Calculated properties

When Na₂ZnRhO₄ in P2/m is calculated with r2SCAN, the MFP below which phonons contribute 50% of κ_lat at 300 K (r²SCAN, BTE) is 16.1 nm and the four-phonon contribution to the total scattering rate of heat-carrying phonons at 300 K (BTE, r2SCAN) is 8.5 %. We ran r2SCAN on ordered Ga₀.₈₇₅Al₀.₁₂₅P in F4̄3m and found that its MFP below which phonons contribute 50% of κ_lat at 300 K (r²SCAN, BTE) is 669.1 nm and its four-phonon contribution to the total scattering rate of heat-carrying phonons at 300 K (BTE, r2SCAN) is 9.0 %. We ran r2SCAN on Na₃CoO₃ in P1̄ and found that its MFP below which phonons contribute 50% of κ_lat at 300 K (r²SCAN, BTE) is 14.9 nm and its four-phonon contribution to the total scattering rate of heat-carrying phonons at 300 K (BTE, r2SCAN) is 10.4 %. When InGeAs in Imm2 is calculated with r²SCAN+rVV10, the MFP below which phonons contribute 50% of κ_lat at 300 K (r²SCAN, BTE) is 255.9 nm and the four-phonon contribution to the total scattering rate of heat-carrying phonons at 300 K (BTE, r2SCAN) is 12.5 %. When Cr₂F₅ in C2/c is calculated with r2SCAN, the MFP below which phonons contribute 50% of κ_lat at 300 K (r²SCAN, BTE) is 4.2 nm, the four-phonon contribution to the total scattering rate of heat-carrying phonons at 300 K (BTE, r2SCAN) is 19.3 % and the increase in κ_L from natural abundance to isotopically pure at 300 K in r2SCAN is 0.13 %. When AgZn₂InPo₄ in I4̄2m is calculated with r2SCAN, the MFP below which phonons contribute 50% of κ_lat at 300 K (r²SCAN, BTE) is 69.9 nm and the four-phonon contribution to the total scattering rate of heat-carrying phonons at 300 K (BTE, r2SCAN) is 30.7 %. We ran r2SCAN on KMn4Se8 in R-3m and found that its MFP below which phonons contribute 50% of κ_lat at 300 K (r²SCAN, BTE) is 17.0 nm and its four-phonon contribution to the total scattering rate of heat-carrying phonons at 300 K (BTE, r2SCAN) is 13.6 %. We ran r2SCAN on GdTiTaO₆ in P312 and found that its MFP below which phonons contribute 50% of κ_lat at 300 K (r²SCAN, BTE) is 9.3 nm and its four-phonon contribution to the total scattering rate of heat-carrying phonons at 300 K (BTE, r2SCAN) is 13.8 %. We ran r2SCAN on Ba₃Fe₂O₆ in I4/mmm and found that its MFP below which phonons contribute 50% of κ_lat at 300 K (r²SCAN, BTE) is 26.9 nm, its four-phonon contribution to the total scattering rate of heat-carrying phonons at 300 K (BTE, r2SCAN) is 4.6 % and its increase in κ_L from natural abundance to isotopically pure at 300 K in r2SCAN is 0.2 %. When Pb2Bi2Te4S in P-3m1 is calculated with r²SCAN+rVV10, the MFP below which phonons contribute 50% of κ_lat at 300 K (r²SCAN, BTE) is 14.9 nm, the average lattice thermal conductivity κ_L at 300 K without isotope scattering (Boltzmann transport equation, r2SCAN) is 0.90 W/mK, the four-phonon contribution to the total scattering rate of heat-carrying phonons at 300 K (BTE, r2SCAN) is 13.0 % and the highest principal lattice thermal conductivity (LTC) at 300 K from an r2SCAN phonon BTE calculation is 1.09 W/mK. When Tm2C2Te in C2/c is calculated with r²SCAN+rVV10, the MFP below which phonons contribute 50% of κ_lat at 300 K (r²SCAN, BTE) is 11.4 nm, the four-phonon contribution to the total scattering rate of heat-carrying phonons at 300 K (BTE, r2SCAN) is 11.3 % and the isotope effect P = κ_pure/κ_nat − 1 on the lattice thermal conductivity at 300 K in vdW-corrected r2SCAN is 1.05 %. When Ag2GaTe3 in Cc is calculated with r²SCAN+rVV10, the MFP below which phonons contribute 50% of κ_lat at 300 K (r²SCAN, BTE) is 55.5 nm and the four-phonon contribution to the total scattering rate of heat-carrying phonons at 300 K (BTE, r2SCAN) is 26.8 %. When Ac5Rh2O12 in C2/m is calculated with r2SCAN, the MFP below which phonons contribute 50% of κ_lat at 300 K (r²SCAN, BTE) is 60.1 nm and the four-phonon contribution to the total scattering rate of heat-carrying phonons at 300 K (BTE, r2SCAN) is 3.8 %. When CdMnGa4Se8 in P-4 is calculated with r²SCAN+rVV10, the MFP below which phonons contribute 50% of κ_lat at 300 K (r²SCAN, BTE) is 93.9 nm and the four-phonon contribution to the total scattering rate of heat-carrying phonons at 300 K (BTE, r2SCAN) is 10.0 %. When M-GdNbO₄ is calculated with r2SCAN, the MFP below which phonons contribute 50% of κ_lat at 300 K (r²SCAN, BTE) is 18.9 nm and the four-phonon contribution to the total scattering rate of heat-carrying phonons at 300 K (BTE, r2SCAN) is 8.8 %. When GdRhTe in F4̄3m is calculated with r2SCAN, the MFP below which phonons contribute 50% of κ_lat at 300 K (r²SCAN, BTE) is 18.9 nm and the four-phonon contribution to the total scattering rate of heat-carrying phonons at 300 K (BTE, r2SCAN) is 14.7 %. We ran r2SCAN on perovskite YCrO₃ and found that its MFP below which phonons contribute 50% of κ_lat at 300 K (r²SCAN, BTE) is 65.2 nm and its four-phonon contribution to the total scattering rate of heat-carrying phonons at 300 K (BTE, r2SCAN) is 5.1 %. We ran r2SCAN on Cu2ZnSnTe2Se2 in C2 and found that its MFP below which phonons contribute 50% of κ_lat at 300 K (r²SCAN, BTE) is 116.8 nm and its four-phonon contribution to the total scattering rate of heat-carrying phonons at 300 K (BTE, r2SCAN) is 13.8 %. When Y₅CuTe₄ in I4/m is calculated with r2SCAN, the MFP below which phonons contribute 50% of κ_lat at 300 K (r²SCAN, BTE) is 24.4 nm and the four-phonon contribution to the total scattering rate of heat-carrying phonons at 300 K (BTE, r2SCAN) is 13.3 %. When stannite-type Cu₂FeSnSe₄ is calculated with r2SCAN, the MFP below which phonons contribute 50% of κ_lat at 300 K (r²SCAN, BTE) is 180.6 nm and the four-phonon contribution to the total scattering rate of heat-carrying phonons at 300 K (BTE, r2SCAN) is 15.7 %. We ran r2SCAN on ZrAsTe in Immm and found that its MFP below which phonons contribute 50% of κ_lat at 300 K (r²SCAN, BTE) is 50.6 nm and its four-phonon contribution to the total scattering rate of heat-carrying phonons at 300 K (BTE, r2SCAN) is 4.4 %. We ran r2SCAN on SrTi₂Nb₂O₆ in P4/mmm and found that its MFP below which phonons contribute 50% of κ_lat at 300 K (r²SCAN, BTE) is 8.3 nm and its four-phonon contribution to the total scattering rate of heat-carrying phonons at 300 K (BTE, r2SCAN) is 15.8 %. When Pd₁₂Cu₆Te in R3̄ is calculated with r2SCAN, the MFP below which phonons contribute 50% of κ_lat at 300 K (r²SCAN, BTE) is 9.4 nm and the four-phonon contribution to the total scattering rate of heat-carrying phonons at 300 K (BTE, r2SCAN) is 9.9 %. When MgMnTe2 in P-4m2 is calculated with r2SCAN, the MFP below which phonons contribute 50% of κ_lat at 300 K (r²SCAN, BTE) is 274.9 nm and the four-phonon contribution to the total scattering rate of heat-carrying phonons at 300 K (BTE, r2SCAN) is 27.4 %.